DFT results

Formula, Space group, Case, Functional, Remark, 50% accumulation frequency of the lattice thermal conductivity [THz], Mean free path below which phonons carry 50% of the heat [nm]
4H-silicon carbide, -, "Ni at the C position, 4H, C(k) site, neutral charge state, defect concentration 1×10²⁰ cm⁻³, 300 K, RTA", r2SCAN + T-matrix and Boltzmann transport, this method missed its lab check, 2.4, 1200
diamond (carbon), -, "Nb substitutional, BTE-RTA, T = 300 K, off-centre Nb with q = +1, n_def = 1 × 10^20 cm^-3, phonon–electron scattering omitted", PBEsol (partly with r2SCAN force constants) + T-matrix and Boltzmann transport, "the same calculation in r2SCAN missed its lab check on dopants that give free carriers; from a small supercell, whose images affect the defect strongly", 6.1, 190
wurtzite aluminum nitride, -, "interstitial Fe atom, defect charge +1, spin moment 3 μB, concentration 1·10²⁰ cm⁻³, RTA solution at T = 300 K, neglecting scattering by free electrons and holes", HSE06 (partly with r2SCAN force constants) + T-matrix and Boltzmann transport, the same calculation in r2SCAN missed its lab check on dopants that give free carriers; the defect's scattering is probably a little low; leaves out scattering by the defect's spin or reorientation, 3.1, 560
c-silicon, -, "S substitutional, BTE-RTA, T = 300 K, q = +2, n_def = 1e20 cm⁻³, carrier-phonon scattering not included", PBEsol (partly with r2SCAN force constants) + T-matrix and Boltzmann transport, "the same calculation in r2SCAN missed its lab check on dopants that give free carriers; from a small supercell, whose images affect the defect strongly", 1.9, 940
indium gallium zinc oxide, "R3m, #160", "Sn at the Zn position, single-mode RTA at T = 300 K, ordered approximant, net defect charge +2 e, 1×10²⁶ defects/m³, e-ph scattering omitted", r2SCAN + T-matrix and Boltzmann transport, "this method missed its lab check on dopants that give free carriers; the defect's scattering is probably a little low; the real, disordered material conducts heat much less well", 1.5, 240